First-principles data

SrBi3Te4 (Pm-3m) was studied in r2SCAN, where its net magnetic moment μ equals 0.00 μB per atom.

Within G₀W₀@r²SCAN, Si2OI2 (C2/m) (start: r²SCAN) is found to have a G0W0-corrected r2SCAN minimum direct band gap of 2.06 eV and a G₀W₀/r²SCAN gap difference Eg(direct) − Eg(fundamental) of 0.08 eV.

Within r2SCAN, AlCu42Ni8Pa14 (P-6) is found to have a resistivity × mean free path (ρλ) of 48.2 10⁻¹⁶ Ω m², a ρλ along the best axis of 40.6 10⁻¹⁶ Ω m², a (ρλ)_max (worst axis) of 53.2 10⁻¹⁶ Ω m² and a net transport spin polarization along the majority-spin direction of 0.0 %.

Th2N2ClF (P4/nmm) was studied in r²SCAN+rVV10, where its enthalpy of formation equals -2.84 eV per atom.

Within r²SCAN+rVV10, La2SeI (R-3m) is found to have an enthalpy of formation of -1.73 eV per atom.

Within r2SCAN, rutile germanium dioxide is found to have an electron Fröhlich coupling constant α of 1.13, a Fröhlich polaron binding energy for electrons of 98.9 meV, a Fröhlich polaron coupling constant αh of valence-band holes of 2.52, a binding energy of the large hole polaron of 226.5 meV, a high-frequency relative permittivity used in polaron modelling of 4.01 and a static dielectric constant ε0 in the Fröhlich polaron model of 12.9.

Pd2Hg (Immm) was studied in PBEsol, where its intrinsic (phonon-limited) resistivity along the easy transport direction at 300 K equals 2.57 micro-ohm cm, its ratio of the largest to the smallest principal resistivity equals 1.21, its electron-phonon resistivity at 77 K in the Ziman approximation equals 0.50 micro-ohm cm, its phonon-limited TCR at 300 K equals 0.351 % per K, its τ_Drude(300 K) equals 42.7 fs and its DFT-PBEsol intraband plasma frequency equals 6.48 eV.

Within r²SCAN, from the optical spectrum, NiMgY (Cmcm) is found to have a Drude plasma frequency of 4.35 eV.

Within r²SCAN+rVV10, BeB2Te4 (I-4) is found to have an enthalpy of formation of 0.06 eV per atom.

Within r2SCAN, InNi4Sc (F-43m) is found to have an average volume per atom of 13.3 Å³/atom.

PdCaGe3 (I4mm) was studied in PBEsol, where its net magnetic moment μ equals 0.00 μB per atom.

Within r²SCAN+rVV10, AgPrBr4 (P3) (remark: 4f moments left out) is found to have a net magnetic moment μ of 0.00 μB per atom.

LiTiNiGa (F-43m) was studied in r²SCAN+rVV10, where its enthalpy of formation equals -0.51 eV per atom.

Within r²SCAN+rVV10, AuAg3I4 (P-43m) is found to have an enthalpy of formation of -0.14 eV per atom.

Within r²SCAN, static, by perturbation theory, NH4BF4 (F-43m) is found to have a static powder SHG coefficient of 0.19 pm/V and a maximum co-polarised NLO coefficient d in the static limit of 0.25 pm/V.

Ag2Hf (I4/mmm) was studied in PBEsol, where its crystallographic density Dx equals 12.16 g/cm³ and its DOS at the Fermi level equals 0.59 per eV per atom.